| Crystal | Symmetry | Case | Functional | Curie-Weiss temperature by the force theorem [K] | Magnon bandwidth by the force theorem [meV] | Spin-wave stiffness by the force theorem [meV Å²] |
|---|---|---|---|---|---|---|
| Co3H | P6322 | transition: Curie | PBE force theorem | 1537 | 723 | 732 |